First-principles data

CoCp(CO)2 adsorbed on bare amorphous InGaZnO4, undissociated, 0.86 molecules/nm² by r2SCAN+rVV10 (remark: one small patch, and a learned potential made the glass; a bond of the surface opens) → shortest bond from adsorbate Co to surface Ga 2.29 Å, shortest bond from adsorbate O to surface Zn 2.02 Å, shortest bond from adsorbate C to surface O 1.32 Å, largest change in cobalt-carbon bond length on adsorption 0.179 Å, largest change in carbon-oxygen bond length on adsorption 0.119 Å, largest adsorption-induced change in C-C bond length 0.029 Å